BaSrPd<sub>2</sub>Ga<sub>2</sub> in P-3m1, no. 164, Si substituting for Ga, 1 out of 8 by r²SCAN => density of states within about 0.4 eV of the Fermi level 0.710 states/eV per atom
Hf<sub>4</sub>VC<sub>5</sub> in R-3m, no. 166, neutral C vacancy (site 2 of 3), 30 atoms per supercell by r2SCAN+SOC => density of states within about 0.4 eV of the Fermi level 0.204 states/eV per atom
TlSe-type InGaSe<sub>2</sub>, neutral Ga on the Se site, 32 atoms per supercell by HSE => density of states within about 0.4 eV of the Fermi level 0.091 states/eV per atom
Ti<sub>4</sub>W<sub>4</sub>C<sub>5</sub> in R3m, no. 160, Zr substituting for Ti (3-fold site), 1 out of 8 by r2SCAN+SOC => density of states within about 0.4 eV of the Fermi level 0.447 states/eV per atom
NbW<sub>4</sub>S<sub>10</sub> in Cm, no. 8, neutral S vacancy (site 6 of 10), 30 atoms per supercell by HSE03+SOC => density of states within about 0.4 eV of the Fermi level 0.203 states/eV per atom
NpNi<sub>2</sub>Si<sub>2</sub> in I4/mmm, no. 139, Pb substituting for Si, 1 out of 16 by MS-B86bl => density of states within about 0.4 eV of the Fermi level 1.325 states/eV per atom, spin polarisation near the Fermi level -18.59 %, net spin moment of the cell 0.150 μB, largest spin moment on one atom 3.458 μB
La2Cu2O5 in Pbam, V substituting for La, 1 in 8 by r²SCAN => density of states within about 0.4 eV of the Fermi level 0.265 states/eV per atom
Sn6Mn6Y in P6/mmm, No. 191, Fe at the Mn position, 1 in 18 by v2-sregTM => density of states within about 0.4 eV of the Fermi level 0.807 states/eV per atom, spin polarisation near the Fermi level -30.42 %, net spin moment of the cell 52.18 μB, largest spin moment on one atom 3.229 μB
MgRuFeP<sub>2</sub> in I-4m2, no. 119 by HSE => density of states within about 0.4 eV of the Fermi level 0.385 states/eV per atom
CrFe<sub>4</sub>Ir<sub>4</sub> in I4/mmm, no. 139 by GGA-PBEsol (remark: doubtful) => density of states within about 0.4 eV of the Fermi level 1.187 states/eV per atom, spin polarisation near the Fermi level -14.33 %, shear modulus (Hill average) 148.7 GPa, Young's modulus (Hill average) 355.6 GPa, elastic constant C11 397.4 GPa, elastic constant C12 61.06 GPa
Ti<sub>5</sub>MoSe<sub>8</sub> in P1, no. 1, two solute atoms far from each other by GGA-PBEsol => density of states within about 0.4 eV of the Fermi level 0.547 states/eV per atom, interaction energy of the pair (negative for attraction) -0.097 eV
SnGe<sub>11</sub> in Pmm2, no. 25 by BLYP => density of states within about 0.4 eV of the Fermi level 0.047 states/eV per atom